First-principles data

[r2SCAN] Zr2CuGe4 [Cmcm, no. 63]: absorption of a small sphere in water (400 to 700 nm) = 11 μm²/μm³, absorption of a small sphere in water (700 to 1350 nm) = 4.0 μm²/μm³